Simulation summary

Ti3Au2C2 in R-3m, #166, (0001) surface plane by DFT-r2SCAN => r2SCAN-calculated energy of nondissociative adsorption of H2O -0.26 eV
Ag13Zn2 in P-1, #2, (0 1 0) surface plane by DFT-r2SCAN => r2SCAN-calculated energy of nondissociative adsorption of H2O -0.47 eV
Ta3SnC2 in P63/mmc, #194, (0001) surface plane by DFT-r2SCAN => r2SCAN-calculated energy of nondissociative adsorption of H2O -0.79 eV
NiAlO2 in C2/m, #12, (1 0 -1) surface plane by DFT-r2SCAN => r2SCAN-calculated energy of nondissociative adsorption of H2O -0.79 eV